Simulation summary

Formula	Space group	System	Functional	Result
MnIr4	I4/m	-	r²SCAN	field gradient Vzz (Ir) 3.75 ×10²¹ V/m²; field gradient's asymmetry (Ir) 0.53
strontium bismuth iron oxide Sr₂BiFeO₆	I4/m, tetragonal	-	r2SCAN+SOC	orbital moments (spins along c, Fe) 0.014 μB
potassium sodium bismuth chloride KNaBiCl₆	P312, trigonal	-	r2SCAN+rVV10	nearest neighbours (Bi–Cl) 2.61 Å; nearest neighbours (Na–Cl) 2.76 Å; nearest neighbours (K–Cl) 3.10 Å
intermetallic Re₆IrPd	P6̄m2, hexagonal	193Ir Mössbauer effect	r²SCAN	quadrupole splitting (Ir) -0.96 mm/s; field gradient Vzz (Ir) -6.19 ×10²¹ V/m²; field gradient's asymmetry (Ir) 0.00